First-principles data

Q: What does RPBE+U give for Nb2WMoO8 [C2/m, No. 12] ((100) in-plane biaxial strain of +2.4%)?
A: The D(E) averaged from about 0.4 eV below to about 0.4 eV above EF is 0.342 states/eV per atom, the spin polarisation near the Fermi level is -47.22 % and the max. atomic spin moment ms is 2.427 Bohr magnetons.

Task: estimate the WC result for cementite (Fe3C) [Pnma, No. 62].
Answer: D(E) averaged from about 0.4 eV below to about 0.4 eV above EF 0.804 states/eV per atom, spin polarisation near the Fermi level -31.77 % and max. atomic spin moment ms 2.193 Bohr magnetons

Task: estimate the GGA-PBEsol result for Ta3CN2 [Amm2].
Answer: D(E) averaged from about 0.4 eV below to about 0.4 eV above EF 0.252 states/eV per atom

Q: What does r²SCAN give for PtNiSi2 [Pmn2_1, No. 31] (Pm atomic arrangement with 100% mixed pairs)?
A: The D(E) averaged from about 0.4 eV below to about 0.4 eV above EF is 0.279 states/eV per atom.

Task: estimate the GGA-PBE result for HfTaNb2N4 [P-6m2, No. 187] (P-6m2 atomic arrangement with 20% mixed pairs).
Answer: D(E) averaged from about 0.4 eV below to about 0.4 eV above EF 0.276 states/eV per atom and total energy with respect to the P-6m2 configuration with 40% unlike-atom pairs -0.869 meV/atom

Task: estimate the SCAN result for SnSi3 [P2_1/m, No. 11] (lattice parameters set to GeSi3 values) (remark: doubtful).
Answer: D(E) averaged from about 0.4 eV below to about 0.4 eV above EF 0.102 states/eV per atom

Q: What does rev-vdW-DF2 give for TaNbMo2S8 [Pm, No. 6] (-3.6% uniaxial strain parallel to [010])?
A: The D(E) averaged from about 0.4 eV below to about 0.4 eV above EF is 0.506 states/eV per atom.

Q: What does GGA-PBEsol give for Co3Ni4Sn4 [P3m1, No. 156]?
A: The D(E) averaged from about 0.4 eV below to about 0.4 eV above EF is 0.969 states/eV per atom, the spin polarisation near the Fermi level is -2.38 % and the max. atomic spin moment ms is 0.410 Bohr magnetons.

Q: What does GGA-PBE give for Te [C2/m, No. 12]?
A: The D(E) averaged from about 0.4 eV below to about 0.4 eV above EF is 0.550 states/eV per atom.

Task: estimate the r²SCAN result for Pb2SiGe3 [P3m1, No. 156].
Answer: D(E) averaged from about 0.4 eV below to about 0.4 eV above EF 0.268 states/eV per atom

Task: estimate the RPBE result for TiIr3O8 [Cmmm, No. 65].
Answer: D(E) averaged from about 0.4 eV below to about 0.4 eV above EF 0.410 states/eV per atom

Q: What does revPBE give for PdNi [Pmmn, No. 59] (NM calculation) (remark: doubtful)?
A: The D(E) averaged from about 0.4 eV below to about 0.4 eV above EF is 1.992 states/eV per atom.

Task: estimate the PBE+D3(BJ) result for Sc2TeSe [P3m1, No. 156] ((0001) plane strained biaxially by +1.6%, remaining dimensions unchanged) (remark: doubtful: the average over energy may be far from the value at the Fermi level itself, and can even change the other way).
Answer: D(E) averaged from about 0.4 eV below to about 0.4 eV above EF 0.603 states/eV per atom

Task: estimate the optB88-vdW result for TaW3S7Se [P3m1] (+1.5% shear strain between [1-100] and [0001]).
Answer: D(E) averaged from about 0.4 eV below to about 0.4 eV above EF 0.177 states/eV per atom

Q: What does r²SCAN give for rutile VO2 (moments aligned ferromagnetically)?
A: The D(E) averaged from about 0.4 eV below to about 0.4 eV above EF is 0.467 states/eV per atom, the spin polarisation near the Fermi level is 99.56 % and the max. atomic spin moment ms is 1.128 Bohr magnetons.

Q: What does GGA-PBE give for PbSi5C5Sn [Pm] (on the lattice of GeSi5C5Sn)?
A: The D(E) averaged from about 0.4 eV below to about 0.4 eV above EF is 0.164 states/eV per atom.

Q: What does DFT-LDA give for InBiGaAlSb4 [Aem2, No. 39] ((100) in-plane biaxial strain of -3%)?
A: The D(E) averaged from about 0.4 eV below to about 0.4 eV above EF is 0.280 states/eV per atom.

Task: estimate the GGA-PBEsol result for Zr2TiCrN4 [P2/m].
Answer: D(E) averaged from about 0.4 eV below to about 0.4 eV above EF 0.433 states/eV per atom and max. atomic spin moment ms 2.006 Bohr magnetons

Task: estimate the GFN1-xTB (tight binding) result for TaNb3Se8 [P2/m] (+0.5% biaxial strain in the (100) plane).
Answer: D(E) averaged from about 0.4 eV below to about 0.4 eV above EF 1.243 states/eV per atom, energy relative to the unstrained structure 0.494 meV/atom and average in-plane normal stress (+ tensile, − compressive) 0.638 GPa

Task: estimate the vdW-DF-C09 result for P [Cmce, No. 64] (at 2 gigapascals).
Answer: D(E) averaged from about 0.4 eV below to about 0.4 eV above EF 0.137 states/eV per atom

Q: What does WC give for CrFeGa2 [P4/mmm, No. 123] (+2.4% uniaxial strain parallel to [110])?
A: The D(E) averaged from about 0.4 eV below to about 0.4 eV above EF is 0.749 states/eV per atom and the max. atomic spin moment ms is 3.025 Bohr magnetons.

Task: estimate the r2SCAN+rVV10 result for Si7C6Ge [R3m, No. 160] (at 1.5 gigapascals).
Answer: D(E) averaged from about 0.4 eV below to about 0.4 eV above EF 0.112 states/eV per atom

Q: What does GGA-PBEsol give for Ni4AlAs3 [P-6m2, No. 187]?
A: The D(E) averaged from about 0.4 eV below to about 0.4 eV above EF is 0.519 states/eV per atom.

Task: estimate the vdW-DF-C09 result for PdS2 [Pbca, No. 61] ((001) plane strained biaxially by -2.4%, remaining dimensions unchanged) (remark: doubtful: it relaxed to a cell whose proportions differ from the given one's by over 8%).
Answer: D(E) averaged from about 0.4 eV below to about 0.4 eV above EF 0.307 states/eV per atom, energy relative to the unstrained structure 18.04 meV/atom and average in-plane normal stress (+ tensile, − compressive) -7.219 GPa

Q: What does GGA-PBEsol give for Ti3MoSi8 [C222, No. 21] ((001) in-plane biaxial strain of -0.5%)?
A: The D(E) averaged from about 0.4 eV below to about 0.4 eV above EF is 0.321 states/eV per atom, the energy relative to the unstrained structure is 0.909 meV/atom and the average in-plane normal stress (+ tensile, − compressive) is -1.873 GPa.

Q: What does GGA-PBE give for MnFe2 [C2/m, No. 12]?
A: The D(E) averaged from about 0.4 eV below to about 0.4 eV above EF is 1.117 states/eV per atom and the max. atomic spin moment ms is 1.595 Bohr magnetons.

Task: estimate the revTPSS result for IrIn6Si2O8 [Fm-3m] (-1.2% biaxial strain in the (001) plane) (remark: doubtful).
Answer: D(E) averaged from about 0.4 eV below to about 0.4 eV above EF 0.142 states/eV per atom

Task: estimate the GFN1-xTB (tight binding) result for WMo2ReS8 [Pmm2, No. 25] (remark: doubtful: it relaxed to a cell whose proportions differ from the given one's by over 8%).
Answer: D(E) averaged from about 0.4 eV below to about 0.4 eV above EF 0.215 states/eV per atom, G_VRH 23.00 GPa and VRH Young's modulus 60.41 GPa

Task: estimate the LAK result for Ta3Zr2CrN6 [P3m1, No. 156].
Answer: D(E) averaged from about 0.4 eV below to about 0.4 eV above EF 0.322 states/eV per atom, spin polarisation near the Fermi level 12.23 % and max. atomic spin moment ms 2.698 Bohr magnetons

Task: estimate the GGA-PBEsol result for HfTiNb2Si8 [Imm2, No. 44].
Answer: D(E) averaged from about 0.4 eV below to about 0.4 eV above EF 0.407 states/eV per atom

Q: What does optB88-vdW give for TaWMo2Se8 [Pmm2, No. 25] ((010) in-plane biaxial strain of +2.4%) (remark: doubtful)?
A: The D(E) averaged from about 0.4 eV below to about 0.4 eV above EF is 0.262 states/eV per atom.

Task: estimate the GGA-PBEsol result for Si3C2Ge [Pmm2, No. 25] ((010) in-plane biaxial strain of +1.6%) (remark: doubtful).
Answer: D(E) averaged from about 0.4 eV below to about 0.4 eV above EF 0.146 states/eV per atom